DFT results

Task: estimate the vdW-DF-cx result for As5P3 [P3m1] (remark: doubtful: it relaxed to a cell whose proportions differ from the given one's by over 8%).
Answer: volume 22 Å³/atom

Task: estimate the HISS result for ZrGeSb [P4/nmm, tetragonal] (under uniaxial strain of -1% in the [001] direction).
Answer: volume 21 Å³/atom